Sr2HfZrO6 (space group I4/m) by LAK (remark: doubtful: it includes the strain energy of another functional's geometry) → mixing energy relative to SrZrO₃ and SrHfO₃ in the I4/mcm structure 0.144 meV atom⁻¹
BiSb₃Se₃Te₃, neutral Se-on-Te antisite (site 3 of 3) in a sheet, 20-atom cell by DFT (PBE) (remark: doubtful) → E_vac − E_CBM 4.7 eV
GaIn₄Sb₄As (space group Imm2) by SevenNet-0 (machine-learned potential) → E_f -0.1 eV atom⁻¹
cubic FeVSb by DFT-LDA (remark: doubtful: it includes the strain energy of another functional's geometry) → E_f -0.3 eV atom⁻¹
TaW2Mo (space group C2/c), (001) surface, 9.0 Å film by WC (remark: doubtful: it includes the strain energy of another functional's geometry) → surface energy per unit area 3.3 J m⁻²
In₂SeS (space group P3m1), sheet, 3 layers by DFT-LDA (remark: doubtful) → E_vac − E_CBM 5.3 eV
(001) RuCo surface (space group Cmcm), 7.8 Å film by MACE-MPA-0 (machine-learned potential) → surface energy per unit area 2.5 J m⁻²
(112̄0) ZnMgSe₂ surface (space group R3m), 6.1 Å film by DFT (PBEsol) → computed VBM–CBM gap 2.3 eV
WSBr (space group F4̄3m) by PET-OMat-S (machine-learned potential) → E_f -0.6 eV atom⁻¹
Pb₄S₃Se (space group R3̄m), Au at the Pb position (next to 6 S), 6.25% Au by DFT (PBEsol) → computed HOMO-LUMO energy gap ΔE_HL 0.000 eV
(110) MgO surface (space group Fm3̄m), 6.0 Å film by DFT-LDA → valence band maximum below the vacuum level 5.1 eV [measured: MgO (Fm-3m): ionisation energy 6.7 eV (MIES)]
FeCo, (110) film, about 8 Å thick, with Ti for the outermost Fe by DFT (PBEsol) → magnetization M 1.1 μB/atom
(112̄0) SnMgAs₂ surface (space group R3m), 4.3 Å film by vdW-DF-cx → computed VBM–CBM gap 1.2 eV
Mg₂AgLi₃C₄O₁₂ (space group P1) by SevenNet-l3i5 (machine-learned potential) → B_0 37 GPa
GaNi₂Mg (space group Fm3̄m) by DFT (PBEsol) → computed VBM–CBM gap 0.0 eV
Si₆As₅P, sheet by DFT (PBEsol) → enthalpy of mixing from the two-dimensional end members SiP and SiAs of the same structure type 3.175 meV atom⁻¹
WGeSi (space group I4mm), neutral W vacancy, 27-atom cell by DFT (PBEsol) → avg. 1NN radial relaxation around the defect (+ outward, − inward) -0.026 Å, maximum host-atom displacement Δr_max 0.096 Å
Al₂O₃ (space group R3̄), P at the O position, 1 in 24 by DFT (PBEsol) → computed largest spacing between adjacent energy levels near the Fermi level 2.701 eV, computed HOMO-LUMO energy gap ΔE_HL 0.748 eV [measured: undoped Al2O3 (α, R-3c): band gap 8.8 eV (direct)]
(010) Pt₃S₂Se₄ surface (space group Cm), 5.6 Å film by DFT-LDA → average nearest-neighbor distance 2.366 Å, slab thickness between the outermost nuclei 3.488 Å, minimum interatomic distance 2.266 Å
GeSi₅N₈ (space group Pm), neutral vacancy on the Si sublattice (site 2 of 5), 28-atom cell, from the pure elements by DFT (PBE) → E_form 11.2 eV
(112̄0) YAlO₃ surface (space group P3m1), 5.0 Å film by DFT (PBEsol) → valence band maximum below the vacuum level 6.1 eV
L12 Ag₃Au, Pt at the Au position, 1 in 8 by r2SCAN meta-GGA → a-axis lattice constant 4.101 Å, mean distance between the dopant and its 12 nearest neighbours 2.881 Å, ΔV_atom/V_atom -0.578 %
Nb₃ZrC₄ (space group R3̄m), Hf at the Nb position (site 2 of 2), 1 in 12 by DFT (PBE) → ΔE_sub -0.9 eV
Ag2NiSn (space group P4/nmm), (100) surface, 4.2 Å film by DFT (PBE) → vacuum work function 4.3 eV